{"formula": "clean Si(001)-2×1, strained by −3.0% in its plane", "case": "reaction GeH4(g) → GeH3* + H* (dissociative adsorption) at the two atoms of one dimer (bare Si and bare Si), 2.22 nm² cell", "xc": "r²SCAN+rVV10", "zero-point energy correction to the activation energy from the adsorbed state [eV]": -0.02, "ZPE correction to the apparent activation barrier, measured from the separated reactants [eV]": 0.00, "zero-point energy correction to the adsorption energy before reaction [eV]": 0.03, "zero-point vibrational contribution to the energy of reaction, with the separated reactants as the zero of energy and the product as the final state [eV]": 0.06}